MACE-MPA-0 (machine-learned potential) gives In3Li5O4 (space group C2/m) a Voigt–Reuss–Hill shear modulus of 15.69 GPa and a VRH-averaged elastic modulus E of 40.30 GPa.

PET-OMat-S (machine-learned potential) gives HfTa2Nb2N5 (space group R3m) a Voigt–Reuss–Hill shear modulus of 77.97 GPa, a VRH-averaged elastic modulus E of 214.1 GPa, a C11 of 386.0 GPa, a C12 of 203.1 GPa, a C13 of 257.1 GPa and a C33 of 320.4 GPa.

DFT-PBEsol predicts that monoclinic ordered W0.5Mo0.5O3 (space group P2_1, no. 4) has a formation enthalpy of -2.09 eV per atom.

PET-OMat-S (machine-learned potential) gives tetragonal Ag6InSn (space group P4/mmm, no. 123) ((001) in-plane biaxial strain of -1.5%) a strain energy E_s of 1.035 meV atom⁻¹ and an average of the two in-plane principal stresses (tension taken as positive) of -0.745 GPa.

PET-OMat-S (machine-learned potential) gives tetragonal lead hafnate (space group P4mm, no. 99) (uniaxial strain ∥ [001]: +1.6%) a strain energy E_s of 1.418 meV atom⁻¹ and a uniaxial stress (tension positive) of 1.808 GPa.

PBE+D3(BJ) gives rhombohedral K5AuCO (space group R3m, no. 160) a volume per atom of 32.5 Å³ per atom.

MACE-MPA-0 (machine-learned potential) gives Cs2AgBiCl6 (space group P4/mmm) a formation enthalpy of -1.43 eV per atom.

MACE-MPA-0 (machine-learned potential) predicts that trigonal AuInSe2 (space group P3m1, no. 156) has a volume per atom of 30.0 Å³ per atom.

DFT-PBEsol predicts that monoclinic HfSi2N4 (space group P2_1/m, no. 11) has a calculated energy gap of 2.21 eV.

DFT-PBEsol gives monoclinic Pb4Mg4S7Se (space group Cm, no. 8) ((100) in-plane biaxial strain of +1%) an average electron effective mass of 0.54 m₀.

DFT-PBE predicts that orthorhombic iridium monosilicide ([100]–[010] shear strain: +6.75%) (remark: without LO-TO splitting) has an ω_max(Γ) of 424 cm^-1.

DFT-PBE predicts that AlIn2GaO6 (space group R3) has a direction-averaged hole mass m_h (harmonic mean) of 1.739 m₀, a Voigt–Reuss–Hill shear modulus of 78.72 GPa, a VRH-averaged elastic modulus E of 203.3 GPa, a C11 of 320.2 GPa and a C12 of 142.9 GPa.

DFT-PBEsol predicts that K4TeO5 (space group P-1) (remark: doubtful) has a direction-averaged hole mass m_h (harmonic mean) of 4.629 m₀.

DFT-HSE06 gives HfZn (space group Pm-3m) a calculated energy gap of 0.00 eV.

PET-OMAD-S (machine-learned potential) predicts that tetragonal Ca2CdH6 (space group I4/mmm, no. 139) has a volume per atom of 10.8 Å³ per atom.

PBE0@PBE gives trigonal HfZrSnSe6 (space group P3m1, no. 156) ((0001) in-plane biaxial strain of +1%) a calculated energy gap of 1.62 eV.